Within rVV10, an isolated sheet of Sn3TaS8 [C2/m] (number of layers: 2) is found to have a cleavage energy of 0.37 J/m2.

Within r2SCAN, the (110) surface of CoMo4Ta5 [P4/mmm] (d_slab = 9.0 Å) is found to have a surface energy of 2.76 J/m2.